DFT results

crystal	symmetry	functional	calculated optical absorption onset relative to Eg [eV]	energy at which direct absorption first reaches 10 per micrometre [eV]	coefficient of direct absorption for 589 nm light [per μm]	ideal solar conversion efficiency of a 0.5 micron thick PV cell without phonon-assisted absorption [%]
Ca2HgUS6	#146	r²SCAN+rVV10 shifted to the HSE06 gap	0.24	2.84	0.00	9.6